Simulation summary

ωB97M-V//ωB97X-D3(BJ) gives the SO2Cl⁺ + Cl + 2e⁻ channel in electron ionization of gaseous SO2Cl2 (remark: not checked against measurements) a thermochemical threshold energy at 0 K of 12.47 eV.

harmonic transition-state theory on optB88-vdW//rev-vdW-DF2 predicts that the reaction Al(N(CH3)2)* + H* → Al* + HN(CH3)2* on Al-terminated θ-CuAl2(001) (remark: the same calculation in rev-vdW-DF2 missed its lab check on barriers; the saddle is only one stage's, and another may be higher; DFT didn't follow the whole path) has a log10 of the forward rate constant in s⁻¹ (200 °C, per site at unit coverages) of -0.4, a log10 of the forward rate constant in s⁻¹ (300 °C, per site at unit coverages) of 2.1, a log10 of the forward rate constant in s⁻¹ (400 °C, per site at unit coverages) of 3.9 and a log10 of the backward rate constant in s⁻¹ (300 °C, per site at unit coverages) of 3.0.

rev-vdW-DF2 gives the reaction Rh(Me-amd)(CO)2* → Rh(CH3NC(CH3)NCH2)(CO)2* + H* on Rh(111) (Me-amd: N,N'-dimethylacetamidinate) (remark: this method missed its lab check) an activation barrier from the adsorbed reactant of 0.70 eV and an energy of the transition state relative to the gas-phase reactant of -2.86 eV.

PBEsol ΔSCF on r2SCAN+rVV10 geometries predicts that a surface Mo atom (bonded to O and 10 Mo, and to Cl of the adsorbate; 1.1 Å below the adsorbate-free surface's top heavy atom; one of 2 alike) beside reacted AlCl3 (split into AlCl2 (on O) and Cl (on Mo)) on Mo(110)-(2×1) with 0.5 ML of O in threefold hollow sites (surface concentration Γ = 0.89 nm⁻²) (remark: its lab check passed, but had no case like this; other products may be lower) has a core-level Mo 3d5/2 binding energy (from the Fermi level, calibrated to one measured line) of 228.08 eV and a core-level Mo 3d5/2 binding-energy shift (relative to the substrate's own line) of 0.18 eV.

r2SCAN meta-GGA predicts that N on Ge's site next to Si on Ge's site in diamond-cubic Ge (Fd-3m) (at the measured lattice, charge +1, C3v symmetry, local vibrational mode: the 3rd highest of 4, shared by the defect's N and Si, 2-fold degenerate) has a share of the mode's kinetic energy (on a Ge 2.20 Å from the defect's N, the 2nd highest in share of 3 such) of 0.03 and a share of the mode's kinetic energy (on a Ge 2.20 Å from the defect's N, the 3rd highest in share of 3 such) of 0.03.

DD-RSH-CAM predicts that the O interstitial (O_i) in As2Se3 (arsenic selenide) (#12) (remark: a further charge may be stable; a lower state may be missing; this method missed its lab check) has a highest stable charge of 0.00 e and a lowest stable charge of -2 e.

DFT (PBEsol) predicts that anatase-type TiO2 containing 1 oxygen vacancy and 2 Ti-site B for every 8 formula units (minimum-energy configuration among those examined, symmetry P1, at zero applied stress, ideal anatase axes ordered a ≤ b) (remark: not checked against measurements; the anatase cell is probably only metastable; includes local shifts around the defects) has a mean polar displacement of Ti along a of 0.070 Å, a mean polar displacement of Ti along b of 0.037 Å and a mean polar displacement of Ti along c of 0.111 Å.

HSE06 on r2SCAN+rVV10 geometries predicts that zinc-blende-type Al0.83Sc0.17N alloyed with La at a cation fraction of 2.08% (0 GPa, Al39Sc8LaN48 quasirandom supercell, single configuration) (remark: not checked against measurements) has an energy relative to the wurtzite phase of 78.8 meV per formula unit.